DFT results

According to DD-r2SCAN, a substitutional ruthenium impurity at the hafnium site (Ru_Hf) in baddeleyite-type hafnium dioxide (total magnetization (μB): 2 for q = 0, 1 for q = -1) (remark: such values missed their lab check) has a FWHM at 0 K of the luminescence from electron capture by a centre of charge 0 of 0.54 eV.